glassy InGaZnO4, Zn atom (neighbours O at 1.94, 2.00, 2.03 and 2.09 Å; H at 1.72 Å; nearest metal Zn at 2.85 Å; 1.72 Å from the defect) at interstitial H (charge 0; as H on metal; nearest metals Zn at 1.7 Å, In at 2.1 Å, In at 2.7 Å, In at 3.1 Å and Ga at 3.3 Å)
functional: r2SCAN meta-GGA
remark: a learned potential made the glass; the structure isn't a minimum in HSE06; this form is never the stable one in HSE06
net s spin on the atom (in its PAW sphere): -0.007 electrons
net p spin on the atom (in its PAW sphere): -0.003 electrons
net d spin on the atom (in its PAW sphere): 0.074 electrons